DFT results

* Ho<sub>2</sub>NiBi<sub>4</sub> in P-4m2: r²SCAN (remark: 4f moments left out) net spin moment 0.0 μB per atom
* CuScS<sub>2</sub> in P3m1: r²SCAN net spin moment 0.0 μB per atom
* LuOF in R-3m: r2SCAN+rVV10 net spin moment 0.0 μB per atom
* Ca<sub>2</sub>Rh<sub>5</sub>B<sub>4</sub> in Fmmm: r²SCAN net spin moment 0.0 μB per atom
* C15 ZrIr<sub>2</sub>: r²SCAN net spin moment 0.0 μB per atom
* Ca[B(OH)<sub>4</sub>]<sub>2</sub>·2H<sub>2</sub>O in P2/c: r2SCAN+rVV10 net spin moment 0.0 μB per atom
* B<sub>2</sub>TeSe in P-3m1: HSE06+D3 net spin moment 0.0 μB per atom
* Co<sub>2</sub>Ga<sub>3</sub> in P-3m1: r²SCAN (remark: the magnetic order is undecided) net spin moment 0.3 μB per atom
* KCaBi in Pnma: r²SCAN net spin moment 0.0 μB per atom
* ReP<sub>2</sub> in Pnnm: r²SCAN net spin moment 0.0 μB per atom
* Cu6ZnSn in P-6m2: r²SCAN net spin moment 0.0 μB per atom
* SrPdGa3 in Cmcm: r²SCAN net spin moment 0.0 μB per atom
* Hf<sub>2</sub>GaSb<sub>3</sub> in P-4m2: PBE net spin moment 0.0 μB per atom
* Sc<sub>3</sub>Si<sub>2</sub> in P4/mbm: PBE net spin moment 0.0 μB per atom
* Cd2SF2 in P-3m1: r2SCAN+rVV10 net spin moment 0.0 μB per atom
* Ag<sub>2</sub>PtF<sub>6</sub> in P-3: r²SCAN net spin moment 0.0 μB per atom
* Zn2ScO2N in R-3m: HSE06+D3 net spin moment 0.0 μB per atom
* TiGe3O8 in P-4m2: r2SCAN+rVV10 net spin moment 0.0 μB per atom
* KIr<sub>2</sub>P<sub>2</sub> in I4/mmm: PBE net spin moment 0.0 μB per atom
* LiGdOSe in P4/nmm: r²SCAN net spin moment 0.0 μB per atom
* Ba<sub>2</sub>Sc<sub>4</sub>Cu<sub>11</sub> in P-3m1: r²SCAN net spin moment 0.0 μB per atom
* LiZrTe<sub>2</sub> in P-3m1: r2SCAN+rVV10 net spin moment 0.0 μB per atom
* gahnite (ZnAl<sub>2</sub>O<sub>4</sub>): PBEsol net spin moment 0.0 μB per atom
* A-type Y2O3 in P-3m1: r²SCAN net spin moment 0.0 μB per atom